1. Hf₃GeO₈ in Cmmm: PBE (remark: doubtful: it includes the strain energy of another functional's geometry) enthalpy of formation -2.84 eV/atom
2. ordered Hg₀.₅Zn₀.₅O in P3m1: revPBE enthalpy of formation -0.81 eV/atom
3. ordered In₀.₅Al₀.₅N in R3m: PET-OMAD-S (machine-learned potential) enthalpy of formation -0.64 eV/atom
4. Ba₂SrZr₂Nb₂O₁₂ in R3̄m: LAK (remark: doubtful: it includes the strain energy of another functional's geometry) enthalpy of formation -3.32 eV/atom